1. tetragonal Ru2Al3 (space group I4/mmm, #139), point defect Os(Al), the lowest of the inequivalent sites: DFT (r2SCAN) Bader charge of Os -0.32 e, magnetic moment of Os 1.29 μB, relaxation volume 2.3 Å³, shortest Os-Ru distance 2.65 Å, shortest Os-Al distance 2.80 Å
2. IrO2 (space group P42/mnm), Os migration by the vacancy mechanism, on Ir's site, paired with a vacancy of Ir: DFT (r2SCAN) Bader charge of Os (at the transition state) 1.97 e, magnetic moment of Os (at the transition state) 0.81 μB, relaxation volume (at the transition state) 3.7 Å³, shortest Os-O distance (at the transition state) 1.68 Å
3. tetragonal MoSi2 (space group I4/mmm, #139), point defect Os(i): DFT (r2SCAN) Bader charge of Os -3.06 e, magnetic moment of Os 0.22 μB, relaxation volume 29.5 Å³, shortest Os-Si distance 2.18 Å, shortest Os-Mo distance 2.67 Å
4. hexagonal TaN (space group P-6m2, #187), point defect Os(i): DFT (r2SCAN) Bader charge of Os -0.63 e, magnetic moment of Os 0 μB, relaxation volume 25.9 Å³, shortest Os-N distance 1.92 Å, shortest Os-Ta distance 2.32 Å